DFT results

RbClF2 (P4/mmm) / diffusion Monte Carlo on cohesion (with LDA's fixed nodes, against r2SCAN+rVV10) / cohesive energy correction ΔE_coh from diffusion quantum Monte Carlo: -0.17 eV atom⁻¹
Cr1 Ga1 O6 V2 (R3, No. 146), start: HSE06 / spin-polarised G0W0@HSE06 / E(lowest unoccupied d) − E_CBM (G₀W₀/HSE06): 0.00 eV
Co4 Cs3 O8 (P-4, No. 81) / r2SCAN+U / energy relative to competing phases: 48 meV atom⁻¹
Ba1 O2 Pb1 (Cc, No. 9) / r2SCAN+rVV10 / V/N: 19.8 Å³ per atom
Cu1 Ni6 O8 (Immm, No. 71) / DFT-r2SCAN / net magnetization: 0.05 Bohr magnetons per atom
H5 Rh1 Sr2 (P4/nmm, No. 129) / DFT-PBE / V/N: 14.0 Å³ per atom
As2 C3 U4 (C2/m, No. 12) / DFT-r2SCAN / net magnetization: 0.00 Bohr magnetons per atom
cesium hexafluoroantimonate (CsSbF6) (R-3, No. 148) / DFT-PBE / calculated band gap: 5.04 eV
Ir1 K2 O9 Ta2 (P-3m1, No. 164) / DFT-r2SCAN / largest atomic magnetic moment: 0.95 Bohr magnetons / magnetisation μ0M: 0.00 T / magnitude of the spin polarization at the Fermi level: 0.0 % / energy of the lowest non-ferromagnetic order relative to the ferromagnetic state: -140.8 meV per magnetic atom
mercury(I) oxide (Hg2O) (P2_1/c, No. 14) / DFT-HSE06 / calculated minimum direct band gap: 0.95 eV
Heusler Pd2ZrAl (Fm-3m, No. 225) / DFT-r2SCAN / density: 8.30 g/cm3 / energy relative to competing phases: 27 meV atom⁻¹ / atomization energy per atom: 5.20 eV atom⁻¹ / DOS at the Fermi level: 0.64 per eV per atom
CClF3 (Cmc21) / DFT-HSE06 / V/N: 23.4 Å³ per atom
Bi1 Li1 Mg3 Pb1 (Pmm2, No. 25) / DFT-r2SCAN / density: 5.20 g/cm3 / atomization energy per atom: 2.30 eV atom⁻¹
Cl7 I1 Si1 Ta1 (Pm, No. 6) / r2SCAN+rVV10 / V/N: 29.5 Å³ per atom
Ba1 Mg2 P2 (I4/mmm, No. 139) / HSEsol / calculated minimum direct band gap: 1.85 eV / density: 3.53 g/cm3 / energy relative to competing phases: 34 meV atom⁻¹
Hg1 Mo1 O5 Pb1 (P-1, No. 2) / DFT-r2SCAN / formation enthalpy: -1.54 eV atom⁻¹